DFT results

[r2SCAN+rVV10] bare Cu(100), surface Cu atom (bonded to 8 Cu, and to Si of the adsorbate; level with the adsorbate-free surface's top heavy atom; one of 2 alike) beside the adsorbed product of the step SiH2Cl2 → SiH2Cl* + Cl*, coverage 0.99 per nm² (remark: the product may have lower forms): length of the shortest copper–copper bond = 2.46 Å, largest bonded Cu–Cu distance = 2.54 Å, length of the Cu-Si bond to the adsorbed species = 2.41 Å